Simulation summary

HSE06 predicts that the (100) surface of YScCr2O8 in I-4m2 (10.4 Å film) (remark: doubtful: the run may have ended in a false, metastable or unconverged electronic or spin state) has a density of states within about 0.2 eV of the Fermi energy of 0.117 states/eV per atom.
vdW-DF-cx predicts that neutral molybdenum on the vanadium site (next to 8 Mo and 6 V) in V3Mo2Pd in P4/mmm, #123 (24-atom host supercell, chemical potentials taken from the elemental phases) (remark: doubtful: it includes the strain energy of another functional's geometry) has a defect formation energy of 0.2 eV.